DFT results

Crystal & Space group & Method & Result \\
\hline
HfZrAu4 & P4/mmm & DFT (r2SCAN) & ⟨q_Bader⟩(Hf) 1.86 e; ⟨q_Bader⟩(Zr) 1.77 e; ⟨q_Bader⟩(Au) -0.91 e \\
CoFe5 & No. 10 & DFT (r2SCAN) & ⟨q_Bader⟩(Fe) 0.04 e; ⟨q_Bader⟩(Co) -0.20 e \\
IrV2Se6 & P-1 & r2SCAN+rVV10 & ⟨q_Bader⟩(Ir) 0.14 e; ⟨q_Bader⟩(V) 1.39 e; ⟨q_Bader⟩(Se) -0.49 e \\
C5H16CdCl2O9P2 & P-1 & r2SCAN+rVV10 & ⟨q_Bader⟩(Cd) 1.46 e; ⟨q_Bader⟩(H) 0.26 e; ⟨q_Bader⟩(C) 0.01 e; ⟨q_Bader⟩(P) 3.66 e; ⟨q_Bader⟩(O) -1.39 e; ⟨q_Bader⟩(Cl) -0.22 e \\